Computed values

alpha-calcium chromite by r2SCAN+U -> magnetization M 0.0 μB per atom
Ba2CuHgO4 (Hg1201) (P4/mmm, No. 123) by r2SCAN+rVV10 -> magnetization M 0.0 μB per atom
TaMnP (Pnma) by r2SCAN -> magnetization M 0.0 μB per atom
LiTaF6 (lithium hexafluorotantalate) (R-3, No. 148) by r2SCAN0 -> magnetization M 0.0 μB per atom
K2NiMn2S4 (C222, No. 21) by r2SCAN -> magnetization M 0.0 μB per atom
Mn2TeO6 (P-31c) by PBE -> magnetization M 0.7 μB per atom
NaLiZn2N2 (R-3m, No. 166) by r2SCAN -> magnetization M 0.0 μB per atom
Ag3V2F14 (C2/m) by r2SCAN+U -> magnetization M 0.0 μB per atom
PbCu(OH)4 (Pc) by r2SCAN+rVV10 (remark: the magnetic order is undecided) -> magnetization M 0.1 μB per atom
Mn2P (P-62m) by PBEsol -> magnetization M 0.3 μB per atom
Ca2Hg2FeO5 (R3m, No. 160) by r2SCAN+U -> magnetization M 0.0 μB per atom
ZrI2 (C2/m) by r2SCAN+D3 -> magnetization M 0.0 μB per atom
KH4F5 (P422) by r2SCAN+rVV10 -> magnetization M 0.0 μB per atom
ThIrSi3 (I4mm, No. 107) by r2SCAN -> magnetization M 0.0 μB per atom
KMnO4 (potassium manganate(VII)) (I41/a, No. 88) by r2SCAN+rVV10 -> magnetization M 0.0 μB per atom
Na5Li(O2)3 (P-62m, No. 189) by r2SCAN -> magnetization M 0.0 μB per atom
elpasolite cesium silver bismuth chloride by PBE -> magnetization M 0.0 μB per atom
Ra2InO3Cl (P4/nmm, No. 129) by r2SCAN -> magnetization M 0.0 μB per atom
Na3Mn2NiAs3 (P4/nmm) by r2SCAN -> magnetization M 0.0 μB per atom
RbLi2F3 (Pnma, No. 62) by r2SCAN -> magnetization M 0.0 μB per atom
Cu2MgO4 (I41/amd, No. 141) by r2SCAN -> magnetization M 0.0 μB per atom
Ac2O2Se (Amm2) by PBE -> magnetization M 0.0 μB per atom
AgFeCl5 (P-1, No. 2) by r2SCAN+rVV10 -> magnetization M 0.0 μB per atom
BaCr2F7 (Imma, No. 74) by PBE -> magnetization M 0.7 μB per atom